Computed values

compound; case; theory; remark; infrared intensity per cell for polarization perpendicular to the surface [km/mol]
OH-terminated amorphous SiO2 (4.1 OH nm⁻²); "band of the rock of CH3 bonded to Si (the 2nd highest in wavenumber of 3 such; one mode per cell) at the reacting site after the step O-H* + SiMe3Cl → O-SiMe2Cl* + CH4, computational cell 1.5 nm² in area"; PBEsol; "not checked against measurements; one small patch, and a learned potential made the glass; the product may have lower forms"; 0.2
Si(110) covered with hydrogen except at the reacting site; "band of the Si-Si stretch of SiH3 bonded to Si (mixed with the motion of the slab's own bonds; Si-Si stretch of SiH2 bonded to two Si; one mode per cell) at the reacting site after the step Si2H6(g) → Si2H5* + H* (at two bonded surface atoms (bare Si and bare Si)), computational cell 1.3 nm² in area"; rev-vdW-DF2; "not checked against measurements; the product may have lower forms; less sure, as it couples to atoms that were held"; 0.1